First-principles data

[optB88-vdW] HfTaNb4N6 (P-6m2) (remark: doubtful: it includes the strain energy of another functional's geometry): formation energy = -1.42 eV per atom
[WC] MoCr (Fd-3m), (111) surface, 13.8 Å film (remark: doubtful: it includes the strain energy of another functional's geometry): surface energy = 3.50 J/m²
[vdW-DF-C09] HfZrSSe₃, neutral Zr vacancy in a sheet, 48 atoms per supercell: electron affinity = 5.12 eV
[PBEsol] Ir3Co4 (R-3m), (11-20) surface, 3.9 Å film: surface energy = 2.98 J/m²
[r2SCAN+rVV10+SOC] Ti₆MnP₂ (P31m), W atom occupying a Ti lattice site (12-fold site), substituted fraction x = 1/18: density of states within about 0.4 eV of the Fermi level = 0.900 states/eV per atom
[r2SCAN+rVV10] Rb₂Mn₃Se₄ (Ibam) (remark: not the ground state): calculated widest gap near the Fermi level = 1.303 eV, calculated gap between filled and empty levels = 1.303 eV
[LDA] zinc-blende aluminium phosphide (F-43m), Ni atom occupying an Al lattice site, substituted fraction x = 1/27 (remark: doubtful: the moment doesn't fit the electron count, so bands are partly filled on this k-mesh): net spin moment of the cell = 1.25 μB, largest spin moment on one atom = 0.583 μB
[HISS] RbAu₂PSe₄ (010) (I222), film 4.0 angstroms in thickness: ionization potential = 6.15 eV